## monoclinic Ta4Nb4As3P5 (space group Pm), +1.6% uniaxial strain along [100]
GGA-PBE results
d_max from Ta to its first coordination shell: 2.648 angstrom
mean ε_trans: -0.501 %

## TlGaBi2 (space group P4/mmm), +2% biaxial strain in the (001) plane
PET-OMAD-S (machine-learned potential) results
strain energy per atom: 2.417 meV/atom
average of the two in-plane principal stresses (tension taken as positive): 0.700 GPa